Computed values

Q: What does HSE06 hybrid DFT give for CdPbSTe (No. 25) (remark: doubtful)?
A: The hole effective mass (harmonic mean over directions) is 0.161 m_0.

Q: What does r2SCAN meta-GGA give for strontium palladium bismuth oxide (SrPdBi2O6) (No. 146) (remark: doubtful: two programs disagree under PBEsol)?
A: The hole effective mass (harmonic mean over directions) is 4.704 m_0.

Task: estimate the r2SCAN meta-GGA result for magnesium mercury telluride (MgHgTe2) (No. 8).
Answer: hole effective mass (harmonic mean over directions) 0.263 m_0 and maximum phonon frequency at Γ (simulation cell) 256.7 1/cm

Q: What does r2SCAN+D4 give for Ba6Te2S3Se (No. 5)?
A: The hole effective mass (harmonic mean over directions) is 0.584 m_0.

Task: estimate the DFT (PBEsol) result for Mg4ZnSe5 (R3m).
Answer: hole effective mass (harmonic mean over directions) 0.452 m_0, arithmetic mean of the Voigt and Reuss shear moduli 16.65 GPa, E_VRH 45.03 GPa, C11 78.12 GPa and C12 38.70 GPa

Task: estimate the AM05 result for titanium rhodium arsenide (TiRhAs) (No. 216).
Answer: hole effective mass (harmonic mean over directions) 0.583 m_0

Task: estimate the MS1 result for Ca3GeF2 (Cmcm) (remark: doubtful).
Answer: hole effective mass (harmonic mean over directions) 0.371 m_0

Task: estimate the optB88-vdW result for potassium calcium bismuth arsenide (K2Ca2BiAs) (No. 99) (remark: doubtful).
Answer: hole effective mass (harmonic mean over directions) 1.915 m_0

Q: What does BLYP give for MgInAlSe4 (I-4)?
A: The hole effective mass (harmonic mean over directions) is 1.637 m_0.

Task: estimate the rVV10 result for BiSb3S6 (Cm).
Answer: hole effective mass (harmonic mean over directions) 1.077 m_0, arithmetic mean of the Voigt and Reuss shear moduli 12.24 GPa, E_VRH 32.03 GPa and Poisson's ratio from the Hill-averaged bulk and shear moduli 0.308

Q: What does DFT (PBEsol) give for HfSnGe2O8 (P2/m)?
A: The hole effective mass (harmonic mean over directions) is 1.511 m_0, the arithmetic mean of the Voigt and Reuss shear moduli is 110.0 GPa, the E_VRH is 282.3 GPa, the Poisson's ratio from the Hill-averaged bulk and shear moduli is 0.284 and the longitudinal wave velocity of the polycrystalline aggregate is 7.084 km s⁻¹.

Task: estimate the N12-SX result for cesium potassium gold chloride (Cs2K2AuCl3) (No. 123).
Answer: hole effective mass (harmonic mean over directions) 0.950 m_0 and mixing energy relative to K4AuCl3 and Cs4AuCl3 in the Pm-3m structure 33.81 meV atom⁻¹

Task: estimate the DFT (PBEsol) result for Ba2La4S7O (No. 160).
Answer: hole effective mass (harmonic mean over directions) 1.429 m_0, maximum phonon frequency at Γ (simulation cell) 307.4 1/cm and mixing energy relative to BaLa2O4 and BaLa2S4 in the Fd-3m structure 21.95 meV atom⁻¹

Q: What does DFT (PBEsol) give for beryllium zinc sulfide (BeZn3S4) (No. 121)?
A: The hole effective mass (harmonic mean over directions) is 0.419 m_0, the arithmetic mean of the Voigt and Reuss shear moduli is 40.55 GPa, the E_VRH is 104.8 GPa, the ΔE (vs. P-43m phase) is -7.94 meV atom⁻¹ and the Poisson's ratio from the Hill-averaged bulk and shear moduli is 0.292.

Task: estimate the DFT (PBEsol) result for RbGeSbI6 (No. 149).
Answer: hole effective mass (harmonic mean over directions) 3.796 m_0, arithmetic mean of the Voigt and Reuss shear moduli 3.29 GPa, E_VRH 8.77 GPa, C11 20.10 GPa and C12 11.14 GPa

Q: What does r2SCAN+D3(BJ)-ATM give for zinc indium sulfide (Zn5In2S8) (No. 119)?
A: The hole effective mass (harmonic mean over directions) is 0.581 m_0.